clean α-Al2O3(0001) surface, ordered monolayer of the amine C8H19N (R-NH2 → RNH2*, R = octyl), grafting density 5.11 molecules/nm², 1 per simulation cell by optB88-vdW on rev-vdW-DF2 geometries (remark: this kind of calculation missed its lab check; such changes were mostly too negative) => ΔWF upon coating (vacuum-level offset, band bending not included) -3.75 eV
polar Pca2₁ phase of ZrO2 with 18.8 cat.% Ti, fully relaxed, one Zr26Ti6O64 SQS, uniform shift-across (SA) switching path through Pbcm, O passing through the cation planes by r2SCAN (remark: not checked against measurements) => barrier height for polarization switching 108.1 meV per formula unit, reaction energy of polarization switching, E_final − E_initial, without dopant rearrangement 0.4 meV per formula unit, switched charge density along c divided by two (Ps) 78.5 μC/cm²